Calculated properties

MoSeTe (space group P6_3mc), ultrathin sheet, 2 monolayers by r2SCAN+D3(BJ) -> mean distance to the closest neighbouring atom 2.599 angstrom, distance between the outermost atomic planes 10.25 angstrom, average layer spacing d_avg 6.795 angstrom
zircon-type VScO4 (110), 12.0 Å slab by DFT (PBEsol) -> IP 7.77 eV
Zn3Cd4MgS8 (space group Cm), Cu_Cd defect (site 3 of 4), doped with 25% copper by HSE06 hybrid DFT -> calculated max. energy gap near EF 2.139 eV, calculated energy gap between occupied and unoccupied states 0.000 eV
WGe2 (space group Pnma), (100) surface, 9.5 Å film by r2SCAN meta-GGA -> work function φ 4.99 eV
Sr3Ga2P4 (space group C2/c) by DFT (PBEsol) -> enthalpy of formation -0.89 eV/atom
Pd2NiSb6 (space group P-31m), (10-10) surface, 11.4 Å film by HSE06 hybrid DFT (remark: doubtful: it includes the strain energy of another functional's geometry) -> surface energy γ 0.71 J/m2
Ga2IrTi5 (space group I4/mmm), neutral Ir_Ga defect, 32 atoms per supercell by r2SCAN meta-GGA -> average nearest-neighbor outward relaxation at the defect site -0.002 angstrom, largest atomic shift in the host crystal 0.075 angstrom
Nb4Hf5C6 (space group P1) by PET-OMAD-S (machine-learned potential) -> Hill-averaged shear modulus GH 95.84 GPa, Hill Young's modulus EH 244.0 GPa, highest zone-center phonon frequency of the computed cell 632.2 1/cm, alloy formation enthalpy from the R-3m parent compounds Hf3C2 and Nb3C2 -13.52 meV atom⁻¹, Poisson's ratio (Voigt–Reuss–Hill average) 0.273, longitudinal sound speed in the polycrystalline material 5.329 km/s
cobaltite (CoAsS), Ge_As defect, 1-in-8 replacement by DFT-LDA -> calculated max. energy gap near EF 0.673 eV, calculated energy gap between occupied and unoccupied states 0.000 eV; vs lab value: undoped CoAsS (cobaltite, Pca21): band gap = 0.6 eV (298 K)
BiMg2N (space group R-3m), neutral Bi_i defect, 28-atom supercell, referenced to the pure elements by WC (remark: doubtful: it includes the strain energy of another functional's geometry) -> E_form 5.76 eV
InP (space group P6_3/mmc) by r2SCAN meta-GGA -> a 3.855 angstrom, c-axis length 6.553 angstrom, theoretical density 5.740 g/cm3, mean distance to the closest neighbouring atom 2.764 angstrom, average bond length from In to its 6 closest atoms 2.764 angstrom; vs lab value: InP (zincblende, F-43m): density = 4810 kg/m³ (298 K)
Ti8Nb2CrSb5 (space group C2) by HSE06 hybrid DFT -> density of states within about 0.4 eV of the Fermi energy 0.557 states/eV per atom
NbHf5N6 (space group R32), Sn_Hf defect (site 2 of 2), doped with 20% tin by r2SCAN meta-GGA -> a 5.528 angstrom, c-axis length 16.52 angstrom, average of the 6 shortest interatomic distances from the doping site 2.477 angstrom, change in average atomic volume 6.110 %
Cd4S3Se (010) (space group C2/m), 3.9 Å slab by BEEF-vdW -> conduction band minimum below the vacuum level 4.58 eV
Sn2Si5CGe6 (space group P1), neutral V_Sn defect, 42 atoms per supercell by r2SCAN meta-GGA -> largest atomic shift in the host crystal 0.427 angstrom
CoPd2Ni9 (space group P4/mmm), neutral Pd-on-Ni antisite (site 2 of 4), 48-atom cell by BEEF-vdW -> density of states within about 0.4 eV of the Fermi energy 1.394 states/eV per atom, spin polarisation of the electronic states near the Fermi level -68.50 %, net spin magnetic moment per cell 32.29 μ_B, largest local magnetic moment (spin contribution) 1.818 μ_B
Hf3Fe2Ni (space group P4/mmm), neutral Ni-on-Fe antisite, 24-atom cell by HSE12 -> density of states within about 0.4 eV of the Fermi energy 0.417 states/eV per atom
ZnPd2Ba6 (11-20) (space group P-31m), 3.9 Å slab by DFT (PBEsol) -> surface energy γ 0.48 J/m2
BiInRh (space group F-43m) by DFT-LDA (remark: doubtful: it includes the strain energy of another functional's geometry) -> enthalpy of formation -0.22 eV/atom
Y3TaO7 (space group Cmcm), Hf substituting for Ta, 1 in 4 by HSE06 hybrid DFT (remark: doubtful: the k-mesh, or the interpolation on it, may be too coarse) -> calculated max. energy gap near EF 4.838 eV
Ir2Rh3 (space group P21/m), (010) surface, 7.6 Å film by HSE06 hybrid DFT -> calculated band gap Eg 0.00 eV
Al9PtMo2 (space group R3), neutral Al_Mo defect (next to 9 Al and 3 Pt), 48 atoms per supercell by TASK (remark: doubtful: the average over energy may be far from the value at the Fermi level itself, and can even change the other way) -> density of states within about 0.4 eV of the Fermi energy 0.284 states/eV per atom
alpha-Ta2C, Zn_Ta defect, 1-in-18 replacement by r2SCAN+SOC -> ΔE_sub 3.13 eV
Ga2AuPd2 (100) (space group P4/mbm), 3.6 Å slab by r2SCAN meta-GGA -> work function φ 4.43 eV